First-principles data

Task: estimate the PBEsol result for Zn2Cd2SSeTe2 [Fmm2, No. 42].
Answer: hole mass (harmonic mean over directions) 0.161 m_e, shear modulus (Hill average) 19.64 GPa, Young's modulus (Hill average) 52.44 GPa, highest zone-centre vibration of the computed cell 264.4 cm⁻¹, energy of mixing from Cd4SSeTe2 and Zn4SSeTe2 in the I-42m structure 11.16 meV/atom and Poisson's ratio (Hill average) 0.335

Task: estimate the PBEsol result for Ba2TiGeO6 [Fm-3m, No. 225] (remark: doubtful).
Answer: hole mass (harmonic mean over directions) 1.083 m_e

Task: estimate the r2SCAN result for MgGa2S4 (magnesium thiogallate) [P-42m, No. 111] (remark: doubtful).
Answer: hole mass (harmonic mean over directions) 1.090 m_e

Q: What does r2SCAN+D3(BJ) give for BiSbSTe2 [P2/m, No. 10]?
A: The hole mass (harmonic mean over directions) is 0.158 m_e and the highest zone-centre vibration of the computed cell is 212.6 cm⁻¹.

Q: What does optB88-vdW give for CuAlSeS [Pm, No. 6] (remark: doubtful)?
A: The hole mass (harmonic mean over directions) is 0.991 m_e.

Q: What does PBEsol give for K2LaBiS4 [P2/m, No. 10] (remark: doubtful)?
A: The hole mass (harmonic mean over directions) is 0.780 m_e.

Q: What does TASK give for Li4BaP2 [R-3m]?
A: The hole mass (harmonic mean over directions) is 0.586 m_e.

Q: What does r2SCAN+D3(BJ) give for MgV2F6 [C2/m, No. 12] (remark: not the ground state; doubtful)?
A: The hole mass (harmonic mean over directions) is 6.428 m_e.

Task: estimate the MS1 result for GaAl2B2N5 [Cm, No. 8] (remark: doubtful).
Answer: hole mass (harmonic mean over directions) 0.814 m_e

Task: estimate the r2SCAN+D3(BJ)-ATM result for Cd2Zr3O8 [C2/m] (remark: doubtful).
Answer: hole mass (harmonic mean over directions) 1.781 m_e

Q: What does revTPSS give for Mg3HfTi2Ir3Ga3 [Imm2, No. 44] (remark: doubtful)?
A: The hole mass (harmonic mean over directions) is 0.647 m_e.

Task: estimate the MS2 result for AlInSiS [Cc] (remark: doubtful).
Answer: hole mass (harmonic mean over directions) 0.697 m_e